ordered Cr2Ga0.5Al0.5 in Cmmm, No. 65 / r2SCAN meta-GGA / Cr 3d orbital occupancy per atom: 5.1 / Cr 3d-band center vs. E_F (occupied states): -2.64 eV / Ga 4s orbital occupancy per atom: 1.1 / Ga 4s-band center vs. E_F (occupied states): -7.84 eV / Ga 4p orbital occupancy per atom: 2.5 / Ga 4p-band center vs. E_F (occupied states): -3.98 eV
MnAgZn in P4/nmm, No. 129 / r2SCAN meta-GGA / Mn 3d orbital occupancy per atom: 5.7 / Mn 3d-band center vs. E_F (occupied states): -3.23 eV / Ag 4d orbital occupancy per atom: 9.9 / Ag 4d-band center vs. E_F (occupied states): -5.02 eV / Zn 3d orbital occupancy per atom: 10 / Zn 3d-band center vs. E_F (occupied states): -7.61 eV
RhTeS in P21/c / r2SCAN meta-GGA / Rh 4d orbital occupancy per atom: 8.1 / Rh 4d-band center vs. E_F (occupied states): -3.38 eV / Te 5s orbital occupancy per atom: 1.8 / Te 5s-band center vs. E_F (occupied states): -12.43 eV / Te 5p orbital occupancy per atom: 3.9 / Te 5p-band center vs. E_F (occupied states): -4.46 eV
LaRh3In2 in P6/mmm, No. 191 / r2SCAN meta-GGA / In 5s orbital occupancy per atom: 1.1 / In 5s-band center vs. E_F (occupied states): -6.11 eV / In 5p orbital occupancy per atom: 2.0 / In 5p-band center vs. E_F (occupied states): -3.04 eV
Ag2CuAlF6 in C2/m, No. 12 / r2SCAN meta-GGA / Ag 4d orbital occupancy per atom: 9.9 / centre of gravity of the occupied Ag 4d states with respect to the top of the valence band: -1.90 eV / Cu 3d orbital occupancy per atom: 9.6 / centre of gravity of the occupied Cu 3d states with respect to the top of the valence band: -0.89 eV / Al 3p orbital occupancy per atom: 0.5 / centre of gravity of the occupied Al 3p states with respect to the top of the valence band: -5.74 eV
Y2CuAu3Al4 in P-4m2, No. 115 / r2SCAN meta-GGA / Al 3p orbital occupancy per atom: 2.5 / Al 3p-band center vs. E_F (occupied states): -3.22 eV
Sc6Ga2Al in P-62m, No. 189 / r2SCAN meta-GGA / Sc 3d orbital occupancy per atom: 1.8 / Sc 3d-band center vs. E_F (occupied states): -1.23 eV / Ga 4s orbital occupancy per atom: 1.3 / Ga 4s-band center vs. E_F (occupied states): -6.30 eV / Ga 4p orbital occupancy per atom: 2.7 / Ga 4p-band center vs. E_F (occupied states): -1.84 eV
CsFe2SnCl8 in C2/m, No. 12 / r2SCAN+U+rVV10 / Sn 5p orbital occupancy per atom: 1.2 / Cl 3p orbital occupancy per atom: 5.6 / Cl 3p-band center vs. E_F (occupied states): -3.13 eV
La2Pd8P in Amm2, No. 38 / r2SCAN meta-GGA / La 5d orbital occupancy per atom: 1.9 / La 5d-band center vs. E_F (occupied states): -2.88 eV / La 4f orbital occupancy per atom: 0.2 / La 4f-band center vs. E_F (occupied states): -2.23 eV / Pd 4d orbital occupancy per atom: 9.3 / Pd 4d-band center vs. E_F (occupied states): -3.02 eV
ScFe2Al4 in I4/mmm, No. 139 / r2SCAN meta-GGA / Sc 3d orbital occupancy per atom: 2.1 / Sc 3d-band center vs. E_F (occupied states): -1.96 eV / Fe 3d orbital occupancy per atom: 6.8 / Fe 3d-band center vs. E_F (occupied states): -2.51 eV / Al 3p orbital occupancy per atom: 2.4 / Al 3p-band center vs. E_F (occupied states): -3.70 eV
Sc12Ni6Al in Im-3, No. 204 / r2SCAN meta-GGA / Sc 3d orbital occupancy per atom: 1.9 / Sc 3d-band center vs. E_F (occupied states): -1.49 eV / Ni 3d orbital occupancy per atom: 8.9 / Ni 3d-band center vs. E_F (occupied states): -2.25 eV / Al 3p orbital occupancy per atom: 3.0 / Al 3p-band center vs. E_F (occupied states): -1.67 eV
Fe2PaF11 in Ibam, No. 72 / r2SCAN+U / F 2p orbital occupancy per atom: 5.5 / centre of gravity of the occupied F 2p states with respect to the top of the valence band: -2.07 eV
Sr2Ir4ZnGa3 in P-4m2, No. 115 / r2SCAN meta-GGA / Ir 5d orbital occupancy per atom: 8.3 / Ir 5d-band center vs. E_F (occupied states): -2.10 eV / Zn 3d orbital occupancy per atom: 10 / Zn 3d-band center vs. E_F (occupied states): -6.93 eV / Ga 4s orbital occupancy per atom: 1.3 / Ga 4s-band center vs. E_F (occupied states): -6.82 eV
C8H8Cl4N4Zn in Cmcm, No. 63 / r2SCAN+rVV10 / H 1s orbital occupancy per atom: 0.6 / centre of gravity of the occupied H 1s states with respect to the top of the valence band: -7.40 eV / Cl 3p orbital occupancy per atom: 5.7 / centre of gravity of the occupied Cl 3p states with respect to the top of the valence band: -1.24 eV
K4Au7Ge2 in R-3m, No. 166 / r2SCAN meta-GGA / Ge 4p orbital occupancy per atom: 3.2 / Ge 4p-band center vs. E_F (occupied states): -3.27 eV
Nd3RuO7 in Amm2, No. 38 / r2SCAN meta-GGA / Nd 5d orbital occupancy per atom: 1.2 / centre of gravity of the occupied Nd 5d states with respect to the top of the valence band: -2.63 eV / Ru 4d orbital occupancy per atom: 5.5 / centre of gravity of the occupied Ru 4d states with respect to the top of the valence band: -4.03 eV / O 2p orbital occupancy per atom: 4.9 / centre of gravity of the occupied O 2p states with respect to the top of the valence band: -2.29 eV
BiCuGe2O6 in C2/c, No. 15 / r2SCAN meta-GGA / Bi 6s orbital occupancy per atom: 1.8 / centre of gravity of the occupied Bi 6s states with respect to the top of the valence band: -9.66 eV / Bi 6p orbital occupancy per atom: 1.2 / centre of gravity of the occupied Bi 6p states with respect to the top of the valence band: -5.57 eV / Cu 3d orbital occupancy per atom: 9.7 / centre of gravity of the occupied Cu 3d states with respect to the top of the valence band: -0.61 eV
Y5Al3 in I4/mcm / r2SCAN meta-GGA / Y 4d orbital occupancy per atom: 2.0 / Y 4d-band center vs. E_F (occupied states): -1.33 eV / Al 3p orbital occupancy per atom: 2.5 / Al 3p-band center vs. E_F (occupied states): -1.46 eV
C11H15N5S in P-1, No. 2 / r2SCAN+rVV10 / S 3p orbital occupancy per atom: 4.0 / centre of gravity of the occupied S 3p states with respect to the top of the valence band: -2.05 eV
Ti2Mn2RhIrSi2 in P-4m2, No. 115 / r2SCAN meta-GGA / Ti 3d orbital occupancy per atom: 2.9 / centre of gravity of the occupied Ti 3d states with respect to the top of the valence band: -2.87 eV / Mn 3d orbital occupancy per atom: 6.2 / centre of gravity of the occupied Mn 3d states with respect to the top of the valence band: -1.43 eV / Rh 4d orbital occupancy per atom: 8.3 / centre of gravity of the occupied Rh 4d states with respect to the top of the valence band: -4.04 eV
C14H15N5O6 in Pc, No. 7 / r2SCAN+rVV10 / C 2p orbital occupancy per atom: 2.6 / centre of gravity of the occupied C 2p states with respect to the top of the valence band: -5.22 eV / H 1s orbital occupancy per atom: 0.6 / centre of gravity of the occupied H 1s states with respect to the top of the valence band: -5.97 eV / O 2p orbital occupancy per atom: 4.6 / centre of gravity of the occupied O 2p states with respect to the top of the valence band: -3.94 eV
La2BiRhO6 in P21/c, No. 14 / r2SCAN meta-GGA / La 5d orbital occupancy per atom: 1.2 / centre of gravity of the occupied La 5d states with respect to the top of the valence band: -4.03 eV / La 4f orbital occupancy per atom: 0.2 / centre of gravity of the occupied La 4f states with respect to the top of the valence band: -2.97 eV / Bi 6s orbital occupancy per atom: 1.7 / centre of gravity of the occupied Bi 6s states with respect to the top of the valence band: -8.93 eV
URhIn5 in P4/mmm, No. 123 / r2SCAN meta-GGA / U 6d orbital occupancy per atom: 3.0 / U 6d-band center vs. E_F (occupied states): -2.77 eV / U 5f orbital occupancy per atom: 3.0 / U 5f-band center vs. E_F (occupied states): -0.90 eV / Rh 4d orbital occupancy per atom: 8.4 / Rh 4d-band center vs. E_F (occupied states): -2.54 eV
BiMn2O6 in P-31m, No. 162 / r2SCAN+U / O 2p orbital occupancy per atom: 4.9 / centre of gravity of the occupied O 2p states with respect to the top of the valence band: -3.30 eV